Simulation summary

monoclinic Ga2O3, silicon-for-gallium substitution paired with a gallium vacancy defect, charge -1, spin 1/2, on the Ga site with 4 O at a mean 1.84 Å and the Ga site with 4 O at a mean 1.84 Å, about Cs symmetry, nucleus: O with 3 Ga at 1.84 to 1.95 Å, 2.47 Å from the atom with the most spin by HSE (remark: this charge is never the stable one) => ¹⁷O isotropic hyperfine coupling constant -10.3 MHz, anisotropic ¹⁷O hyperfine coupling constant b (A∥ = a + 2b) -8.31 MHz, ¹⁷O quadrupole coupling constant 5.80 MHz, asymmetry parameter η 0.40, ∫(ρ↑ − ρ↓) dV over the atom's Voronoi cell 0.044 electrons, spin-up minus spin-down s occupation in the atom's PAW sphere 0.002 electrons
HfZrO4 (Pc), vacancy of Zr, polar orthorhombic phase, Hf and Zr in alternate (001) planes, charge -3, spin 1/2, about C1 symmetry, nucleus: O with 1 Hf at 2.12 Å, 1 Zr at 2.13 Å and 1 O at 2.20 Å, with the most spin by PBEsol on HSE06 geometries (remark: this charge is never the stable one) => ¹⁷O isotropic hyperfine coupling constant -25.7 MHz, anisotropic ¹⁷O hyperfine coupling constant b (A∥ = a + 2b) -102 MHz, ¹⁷O quadrupole coupling constant -10.6 MHz, ∫(ρ↑ − ρ↓) dV over the atom's Voronoi cell 0.679 electrons
m-HfO2, tungsten-for-hafnium substitution, charge -1, spin 3/2, about C1 symmetry, nucleus: O with 3 Hf at 2.12 to 2.26 Å and 1 W at 2.22 Å, 2.22 Å from the atom with the most spin by DD-PBE0 on HSE06 geometries => ¹⁷O isotropic hyperfine coupling constant -2.98 MHz, anisotropic ¹⁷O hyperfine coupling constant b (A∥ = a + 2b) 1.51 MHz, ¹⁷O quadrupole coupling constant -0.98 MHz, ∫(ρ↑ − ρ↓) dV over the atom's Voronoi cell 0.078 electrons
bixbyite In2O3 (Ia-3, #206), calcium-for-indium substitution, charge +1, spin 1, on the In site with 6 O at a mean 2.18 Å, about Ci symmetry, nucleus: O with 4 In at 2.14 to 2.32 Å, 2.68 Å from the atom with the most spin, mean of 2 alike by PBEsol on HSE06 geometries (remark: a lower, rearranged state exists) => ¹⁷O isotropic hyperfine coupling constant -4.33 MHz, anisotropic ¹⁷O hyperfine coupling constant b (A∥ = a + 2b) -12.8 MHz, ¹⁷O quadrupole coupling constant -1.94 MHz, ∫(ρ↑ − ρ↓) dV over the atom's Voronoi cell 0.164 electrons
α-quartz SiO2, arsenic-for-silicon substitution paired with a nitrogen-for-oxygen substitution, charge -1, spin 1/2, about C1 symmetry, nucleus: O with 2 Si at 1.60 to 1.61 Å, 4.4 Å from the atom with the most spin by PBEsol on HSE06 geometries (remark: this charge is never the stable one) => ¹⁷O isotropic hyperfine coupling constant -11.0 MHz, anisotropic ¹⁷O hyperfine coupling constant b (A∥ = a + 2b) -1.04 MHz, ¹⁷O quadrupole coupling constant -5.08 MHz, ∫(ρ↑ − ρ↓) dV over the atom's Voronoi cell 0.008 electrons
InGaZnO4 (indium gallium zinc oxide) (P2/m, #10), nitrogen-for-oxygen substitution, Ga and Zn ordered in rows, charge 0, spin 1/2, on the O site with 2 Ga and 2 Zn at a mean 2.03 Å, about Cs symmetry, nucleus: O with 2 Ga at 1.88 to 2.20 Å and 2 Zn at 1.97 to 1.98 Å, 2.77 Å from the atom with the most spin, mean of 2 alike by PBEsol on HSE06 geometries => ¹⁷O isotropic hyperfine coupling constant -12.6 MHz, anisotropic ¹⁷O hyperfine coupling constant b (A∥ = a + 2b) -7.23 MHz, ¹⁷O quadrupole coupling constant 2.88 MHz, ∫(ρ↑ − ρ↓) dV over the atom's Voronoi cell 0.042 electrons
wurtzite ZnO, chromium-for-zinc substitution, charge +2, spin 1, about C3v symmetry, nucleus: O with 1 Cr at 1.78 Å and 3 Zn at 2.11 to 2.13 Å, 1.78 Å from the atom with the most spin, mean of 3 alike by DD-PBE0 on HSE06 geometries => ¹⁷O isotropic hyperfine coupling constant 1.05 MHz, anisotropic ¹⁷O hyperfine coupling constant b (A∥ = a + 2b) 4.30 MHz, ¹⁷O quadrupole coupling constant -2.25 MHz, ∫(ρ↑ − ρ↓) dV over the atom's Voronoi cell 0.019 electrons
sinoite (Si2N2O), silicon vacancy defect, charge -3, spin 1/2, about C1 symmetry, nucleus: O with 2 Si at 1.61 to 1.67 Å, 2.73 Å from the atom with the most spin by PBEsol on HSE06 geometries => ¹⁷O isotropic hyperfine coupling constant -3.58 MHz, anisotropic ¹⁷O hyperfine coupling constant b (A∥ = a + 2b) -1.70 MHz, ¹⁷O quadrupole coupling constant -4.23 MHz, ∫(ρ↑ − ρ↓) dV over the atom's Voronoi cell 0.009 electrons
anatase TiO2 (I41/amd, #141), copper-for-titanium substitution, charge 0, spin 3/2, about C2v symmetry, nucleus: O with 2 Ti at 1.92 Å and 1 Cu at 1.97 Å, 1.97 Å from the atom with the most spin by PBEsol on HSE06 geometries (remark: a lower, rearranged state exists) => ¹⁷O isotropic hyperfine coupling constant -14.2 MHz, anisotropic ¹⁷O hyperfine coupling constant b (A∥ = a + 2b) -9.61 MHz, ∫(ρ↑ − ρ↓) dV over the atom's Voronoi cell 0.184 electrons
α-Al2O3 (R-3c, #167), copper-for-aluminum substitution, charge -1, spin 1/2, about C1 symmetry, nucleus: O with 3 Al at 1.80 to 1.92 Å and 1 Cu at 2.16 Å, 2.16 Å from the atom with the most spin by PBEsol on HSE06 geometries => ¹⁷O isotropic hyperfine coupling constant -7.71 MHz, anisotropic ¹⁷O hyperfine coupling constant b (A∥ = a + 2b) -5.48 MHz, ¹⁷O quadrupole coupling constant 2.27 MHz, ∫(ρ↑ − ρ↓) dV over the atom's Voronoi cell 0.028 electrons
monoclinic ZrO2 (P21/c), N on O's site next to interstitial H, charge +1, spin 1/2, on the O site with 3 Zr at a mean 2.09 Å, about C1 symmetry, nucleus: O with 4 Zr at 2.17 to 2.32 Å and 1 H at 2.31 Å, 2.79 Å from the atom with the most spin by PBEsol on HSE06 geometries (remark: this charge is never the stable one) => ¹⁷O isotropic hyperfine coupling constant -1.90 MHz, anisotropic ¹⁷O hyperfine coupling constant b (A∥ = a + 2b) -2.24 MHz, ¹⁷O quadrupole coupling constant -0.65 MHz, ∫(ρ↑ − ρ↓) dV over the atom's Voronoi cell 0.012 electrons
C (Fd-3m), O on C's site, charge -1, spin 1/2, about Cs symmetry, nucleus: O with 2 C at 1.39 Å, part of the defect, 2.03 Å from the atom with the most spin by DD-PBE0 on HSE06 geometries => ¹⁷O isotropic hyperfine coupling constant -21.1 MHz, anisotropic ¹⁷O hyperfine coupling constant b (A∥ = a + 2b) -14.4 MHz, ¹⁷O quadrupole coupling constant -12.5 MHz, ∫(ρ↑ − ρ↓) dV over the atom's Voronoi cell 0.096 electrons